Computed values

[DD-PBE0] substitutional F at the O site in amorphous InGaZnO4, at an O site originally bonded to In at 2.05 Å, In at 2.06 Å, In at 2.12 Å (remark: a learned potential made the glass; not checked against measurements; one site in one model): Fermi level, counted upwards from the conduction band minimum, at which the ion takes two electrons and parts into a neutral O vacancy and a distant ion (charge +1) = 0.03 eV